First-principles data

PET-OMAD-S (machine-learned potential) predicts that ordered Ge0.3Si0.7 in R3m, no. 160 ((010) plane strained biaxially by +0.8%) has an atomic volume of 21.0 Å³ per atom.

GGA-PBEsol gives ordered GeS0.375Se0.625 in P2/m, no. 10 an atomic volume of 20.5 Å³ per atom.

GGA-PBE predicts that Sc2InN3 in P-3m1, no. 164 has an atomic volume of 12.1 Å³ per atom.

GGA-PBE predicts that Pt3Zn3SnSb in Pmm2, no. 25 ((100) plane strained biaxially by +1.5%) has an atomic volume of 17.6 Å³ per atom.